DFT results

Compound	System	Method	Remark	Calculated mean position of the second-lowest impurity band in the band gap with respect to the valence band top [eV]	Calculated lowest energy of the second-lowest impurity band in the forbidden gap, measured from the valence-band maximum [eV]	Calculated upper edge of the second-lowest in-gap impurity band relative to the VBM [eV]	Filling of the second-lowest impurity band in the gap [%]	Sn weight of the second-lowest in-gap impurity band [%]	Share on Sn's neighbours of the second-lowest impurity band in the gap [%]
MgZnO2 (Pmc21) with Sn on 3.12% of the Mg sites (6.6×10²⁰ cm⁻³)	ordered alloy, periodic array of neutral dopants, at the undoped r2SCAN lattice, no spin-orbit coupling	TASK on r²SCAN geometries	not checked against measurements	1.71	1.66	1.72	100	29	56